| formula | space group | case | theory | remark | result |
|---|---|---|---|---|---|
| one W atom on free-standing pristine monolayer 1H-WS2 | - | - | rev-vdW-DF2 on r2SCAN+rVV10 geometries | not checked against measurements; assumes that the spin changes freely; a lower state that displaces an atom of the sheet isn't counted | activation energy for penetration of the sheet from its lowest-energy site 2.47 eV |
| monoclinic HfO2 | - | vacancy–F complex (V_O–F_O), 3-fold Hf-coordinated O site (mean distance 2.08 Å) and 3-fold Hf-coordinated O site (mean distance 2.08 Å), total magnetic moment 0 μB for q = +3 and 1 μB for q = +2 | DD-r2SCAN | the pair isn't bound at some charges; such barriers missed their lab check, and real ones can be far lower | Marcus-theory energy barrier to electron capture, initial charge +3 0.33 eV |
| amorphous SiO2 with 4.1 OH per nm² | - | reaction O-H* + O-AlCl2* → (O)2AlCl* + HCl (later ligand exchange; following O-H* + AlCl3 → O-AlCl2* + HCl; the grafted Al is bonded to one O and one OH of the surface), 1.45 nm² cell | r2SCAN+rVV10 | not checked against measurements; one patch of a glass that a learned potential made; other bonds change too | reaction energy ΔE_r to the isolated products 1.88 eV; reaction energy, final state = products on the surface before desorption 0.95 eV; desorption energy of the volatile product 0.93 eV |
| an isolated pair of neutral P and In atoms | - | lowest electronic state found, head-on collision, by centre-of-mass energy | scalar-relativistic CCSD(T) | not checked against measurements | minimum interatomic separation R_min in a collision at 1000 eV 0.556 Å; minimum interatomic separation R_min in a collision at 3000 eV 0.3772 Å |
| the gas-phase reaction [Ti(nPr)4]2 → 2 Ti(nPr)4 | - | - | r2SCAN-D4//PBE0-D3(BJ) | not checked against measurements; the dimer is a loose pair | ΔH_diss at 298 K 29.6 kJ/mol |
| P21/c Hf0.5Zr0.5O2 with 6.25% of the cations replaced by Cd, charge-balanced by O vacancies at 3.12% site concentration | - | cell and ions relaxed to zero stress, single Hf15Zr15Cd2O62 SQS cell | r2SCAN+rVV10 | not checked against measurements | calculated VBM–CBM gap (counting any defect levels) 3.95 eV |
| ligand-dissociation step Ir(CH3C(O)CC(CH3)O)* ⟶ Ir* + CH3C(O)CC(CH3)O* at the Ir(111) surface | - | - | harmonic transition-state theory on RPBE//rev-vdW-DF2 | - | log10(k_1/s⁻¹), forward step, T = 200 °C 5.2; log10(k_1/s⁻¹), forward step, T = 300 °C 6.7; log10(k_1/s⁻¹), forward step, T = 400 °C 7.8; log10(k_rev/s⁻¹) at 300 °C, per site at unit coverages 7.7 |
| low-density a-InGaZnO4 (ρ = 5.53 g/cm³) | - | O atom (bonded to 2 In and 1 Ga; 3.88 Å from the defect) at interstitial H (charge -1; as H on metal; nearest metals Zn at 1.7 Å, Zn at 1.7 Å, Ga at 3.3 Å, Zn at 3.5 Å and In at 3.7 Å) | r2SCAN meta-GGA | such values missed their lab check; a learned potential made the glass; usually not the lowest form at this charge | ¹⁷O quadrupolar coupling constant C_Q 5.91 MHz; quadrupolar asymmetry parameter η_Q 0.15 |
| gas-phase dissociative ionization e⁻ + SiMe2(iBu) → SiMe(iBu)⁺ + CH3 + 2 e⁻ | - | - | PBE0-D3(BJ)//ωB97X-D3(BJ) | not checked against measurements | thermochemical threshold E_th(0 K) 9.97 eV |
| LaNi intermetallic | #63 | DFT-r2SCAN optimised structure, a_0 < c_0 < b_0 | HSE06 hybrid DFT | - | a-axis ρ₀λ figure of merit in the constant-mean-free-path approximation 12.5 ×10⁻¹⁶ Ω m²; ρ₀λ product along b (constant mean free path approximation) 19.7 ×10⁻¹⁶ Ω m²; (ρ₀λ)_c, constant mean free path 8.82 ×10⁻¹⁶ Ω m²; resistivity times electron mean free path (same λ for all states, from the directional mean of the conductivity) 12.3 ×10⁻¹⁶ Ω m² |
| otherwise clean Si(001)-(2×1) with a Ge top layer | - | reaction Ge2H5* → GeH2* + GeH3* (decomposition of an adsorbed fragment; the group's GeH3 moves to a surface Ge atom that is three or more bonds from its site, and its Ge atom bonds to a surface Ge atom that is bonded to its site) at the two atoms of one dimer (Ge-Ge2H5 and Ge-H), periodic surface cell, 2.36 nm² | rev-vdW-DF2//r2SCAN+rVV10 | r2SCAN+rVV10 missed its lab check on barriers; a lower path may exist; other bonds change too | activation barrier 2.03 eV; reverse barrier relative to an intermediate state 2.70 eV |
| gas-phase reaction Al(N(CH3)2)2I → AlH(N(CH3)2)I + CH3NCH2 | - | - | transition-state theory on ωB97M-V//PBE0-D3(BJ) with Lindemann falloff | this method missed its lab check on main-group rates | log10 k (s⁻¹) at 300 °C in 100 Pa N2 -2.5 |
| Ge(100)-(2×1) with the dangling bond of every dimer atom saturated by one H | - | C atom (in C9H24HfN3; bonded to 2 H, N and C; one of 3 alike) of the adsorbed product of the step Ge-H* + Hf(NEtMe)4 → Ge-Hf(NEtMe)3* + HNEtMe, surface coverage 0.78 nm⁻² | r2SCAN+rVV10 | the product may have lower forms | bonded C–H distance 1.10 Å; bonded C–N distance 1.45 Å; C-C bond distance 1.52 Å; Δz above the uppermost heavy atom of the adsorbate-free surface 4.0 Å |
| amorphous InGaO_x (In/Ga = 1/2) | - | O atom (bonded to 2 In and 1 Ga; 2.96 Å from the defect) at an O vacancy (charge 0; the missing O was bonded to 4 In; nearest metals In at 1.9 Å, In at 2.1 Å, In at 2.2 Å, Ga at 3.3 Å and In at 3.6 Å) | HSE06 on r2SCAN geometries | such values missed their lab check; a learned potential made the glass | ¹⁷O quadrupolar coupling constant C_Q 4.01 MHz |
| CH3NH2 adsorbed on Ni/Si-terminated NiSi(010) (axes b < a < c) | - | - | detailed balance with unit sticking on r2SCAN+rVV10//rev-vdW-DF2 | the same calculation in rev-vdW-DF2 missed its lab check on binding energies | base-10 logarithm of the desorption rate constant in s⁻¹ at 200 °C 0.3; base-10 logarithm of the desorption rate constant in s⁻¹ at 300 °C 3.2; base-10 logarithm of the desorption rate constant in s⁻¹ at 400 °C 5.1 |
| the reaction CH3CH2CH2* → CH3CHCH2* + H* on Al/Ni-terminated NiAl(110) | - | - | harmonic transition-state theory on RPBE//rev-vdW-DF2 | - | log10(k_1/s⁻¹), forward step, T = 200 °C 6.0; log10(k_1/s⁻¹), forward step, T = 300 °C 7.2; log10(k_1/s⁻¹), forward step, T = 400 °C 8.0; log10(k_rev/s⁻¹) at 300 °C, per site at unit coverages 8.4 |
| polar orthorhombic (Pca21) Hf0.5Zr0.5O2 with Ge on 6.25% of the cation sites | - | on a (111) polar-phase template at 0% epitaxial strain, in its own energetically favored orientation, one Hf15Zr15Ge2O64 quasirandom configuration | r2SCAN+rVV10 | not checked against measurements | total energy relative to the ferroelectric orthorhombic (Pca2_1) film 0.0 meV per formula unit |
| cyclo[CH2CH2CH2CH2CH2CH2] adsorbed on Mo/N-terminated β-Mo2N(001) | - | - | rev-vdW-DF2 | - | adsorption zero-point energy difference, adsorbed minus free state -0.05 eV; adsorbate net charge from Bader charge analysis -0.04 e; Δφ on adsorption at 1.08 nm² per adsorbate -0.69 eV; highest unscaled harmonic adsorbate frequency ω_max 2981 cm⁻¹ |
| Cd interstitial in hydrogenated amorphous silicon carbonitride (a-SiCN:H, 39 at.% H) | - | charge state 0, averaged over cells | r2SCAN+rVV10 on r2SCAN geometries | not checked against measurements; the glass is a bond-switching model | energy barrier to migrate 10 Å from the most stable site 0.94 eV |
| one Cr atom on free-standing monolayer 1H-MoS2 with one Mo vacancy | - | - | rev-vdW-DF2 on r2SCAN+rVV10 geometries | the same calculation in r2SCAN+rVV10 missed its lab check | binding energy at the global-minimum site with respect to the free atom, positive if bound 10.73 eV; energy at the most stable site relative to an adatom on the pristine sheet -9.35 eV |
| fluorinated wurtzite ZnO(10-10), with 11.9 F per nm² | - | reaction Zn(CO)* + CO(g) → Zn(CO)2* at a top Zn atom (originally bonded to 4 F and 1 O), 1.34 nm² cell | rev-vdW-DF2//r2SCAN+rVV10 | not checked against measurements; a state may be metastable; the surface is metastable, as it has a lower form | ligand-uptake reaction energy -0.35 eV |
| a shorted capacitor of polar (Pca21) Hf0.5Zr0.5O2 (001) between Mo(110) electrodes | - | 8 cation planes thick, ordered alloy, bcc Mo strained to fit the film, abrupt single-domain model, polarization counted from cubic fluorite, with 1/2 F added for each outermost cation at its top interface, polarized toward the top interface, planes counted from the interface that the polarization points away from | r2SCAN+rVV10 | not checked against measurements | Bader charge averaged over the cations in cation plane 7 2.67 e; Bader charge averaged over the cations in cation plane 8 2.41 e |
| B(OEt)3 adsorbed on hydroxylated α-Al2O3(0001), with 15.3 bridging OH per nm² | - | non-dissociative adsorption, θ = 0.73 nm⁻² | HSE06-D3//r2SCAN+rVV10 | not checked against measurements | adsorption energy, defined as E(adsorbate/surface) − E(surface) − E(free adsorbate) -1.05 eV |
| bare anatase TiO2(101) | - | etch step NF3(g) → F (on 1 Ti) + F (on 2 Ti) + NF (on 1 O), which frees NOF (NF3 breaking its N-F bond), 1.16 nm² cell | transition-state theory on HSE06-D3(BJ)//r2SCAN+rVV10 | not checked against measurements | log10 of the rate in s⁻¹ at which a free site reacts over the barrier with the gas at 1 Torr, 25 °C -11.4; log10 of the rate in s⁻¹ at which a free site reacts over the barrier with the gas at 1 Torr, 250 °C -5.8; log10 of the rate in s⁻¹ at which a free site reacts over the barrier with the gas at 1 Torr, 600 °C -2.6; log10 of the kinetic constant in s⁻¹ for the adsorbed molecule passing over the barrier at 25 °C -5.4; log10 of the kinetic constant in s⁻¹ for the adsorbed molecule passing over the barrier at 250 °C 2.2; log10 of the kinetic constant in s⁻¹ for the adsorbed molecule passing over the barrier at 600 °C 6.3 |
| GaAs (gallium arsenide) | #216 | V_As at the (110) APB, translated along the interface relative to the ideal geometry, total charge +1 | r2SCAN (VASP) | not checked against measurements; the reference site may not be converged | ΔE_seg (site adjacent to the fault plane, nearest position, negative = segregation favored) -0.943 eV |
| a 4-atom W cluster on monolayer 1T-HfS2 | - | unreacted with the surface | r2SCAN+rVV10 | this method missed its lab check; rests on an intact structure that is metastable against reacting with the surface; the flat form isn't level | energy of the heaped or upright form less the flat-lying form -0.22 eV |
| LiRh2Ge | Fm-3m | r2SCAN structure | PBEsol + Boltzmann transport with a constant mean free path | not checked against measurements | transverse orbital magnetoresistance ratio averaged over three axes for field times mean free path of 100 T nm 0.31 %; transverse orbital magnetoresistance ratio averaged over three axes for field times mean free path of 1000 T nm 15 %; longitudinal Lorentz-force magnetoresistance Δρ/ρ_0 (three-axis mean, B × mean free path = 100 T nm) 0.083 %; longitudinal Lorentz-force magnetoresistance Δρ/ρ_0 (three-axis mean, B × mean free path = 1000 T nm) 2.3 % |
| N on O's site in a stack of amorphous HfO2 and amorphous SiO2 between TiN(001) electrodes with 1.7 more O per nm² | - | 2.0 Å from the electrode's outer plane at interface 1 (with the amorphous HfO2), at a site bonded to 2 Hf + 1 Ti, 8.6×10¹³ per cm² | r2SCAN meta-GGA | one site in one model; only its sign was checked against measurements | electron injection barrier shift (positive = EWF increase) 0.05 eV |
| single In atom on Se-deficient freestanding monolayer InSe, one Se atom removed from the top surface | - | adatom site after deposition from below | r2SCAN+rVV10 | this method missed its lab check | height relative to the layer mid-plane (negative below) -4.84 Å |
| 4H-SiC | P63mc | interstitial C next to interstitial O, 4H polytype, charge +1, Cs symmetry | RPBE at r2SCAN's lattice | - | ⟨d(C–C)⟩ over 2 C neighbors of the defect C 1.457 Å; d(O–C) at the defect 1.472 Å |
| CaPd2Si2 | I4/mmm | r2SCAN structure | HSE06 + Boltzmann transport with a constant mean free path | the same calculation in r2SCAN missed its lab check; a component's sign depends on the scattering that is assumed | ordinary R_H at 295 K (H ∥ a, low-field limit, negative if electron-like) 0.261 ×10⁻¹⁰ m³/C; ordinary Hall resistivity per unit field ρ_H/B at 295 K for weak B along c (negative for electron-like conduction) 0.824 ×10⁻¹⁰ m³/C; ordinary R_H at 295 K (low-field limit, directional average, negative if electron-like) 0.449 ×10⁻¹⁰ m³/C |
| ZnTe (zinc telluride) | #216 | (111) coherent twin boundary, rotational twin, free-hole concentration 2×10²⁰ cm⁻³ | r2SCAN meta-GGA | not checked against measurements | fault energy per unit area 11.0 mJ/m² |